Computed values

Li2Mg3Ni2AlO8 (P-1, No. 2); r2SCAN+U; magnetic moment per atom 0.19 μB per atom
GeSiS3 (P1, No. 1); r2SCAN+rVV10; magnetic moment per atom 0.00 μB per atom
KNbN2 (Pbca, No. 61); r2SCAN; incompressibility 52 GPa
Ta2Te3 (C2/m), (001) surface; r2SCAN+D4; electron work function 4.78 eV
Bi17CmSb6Se36 (Pm, No. 6); HSE06; theoretical Eg 1.15 eV
Ba2AlNbO6 (Fm-3m, No. 225); r2SCAN; magnetic moment per atom 0.00 μB per atom
(10-10)-oriented RhTc2O6 surface (P-31m, No. 162); r2SCAN; surface energy 1.41 J/m^2
NaTa10Nb4W7Bi2 (P4/mmm); r2SCAN; ρ 14.71 g cm⁻³; formation energy ΔEcp relative to the most competing phases 42 meV atom⁻¹; atomization energy per atom 7.01 eV/atom; electronic DOS g(EF) 0.76 per eV per atom
rock salt MgS; HSEsol; theoretical Eg 3.79 eV
Mg8WO4(SO4)7 (Cmm2); r2SCAN0; cell volume per atom 11.2 Å³ per atom
(010)-oriented K2Ra2BaO4 surface (Cm, No. 8); HSE06, as a correction to r2SCAN; EA (HSE06) 1.34 eV; HSE06 ionization potential of the most stable surface 3.39 eV
ordered Ba0.75Sr0.25O2 (Cmmm, No. 65); r2SCAN+rVV10; formation energy -2.15 eV/atom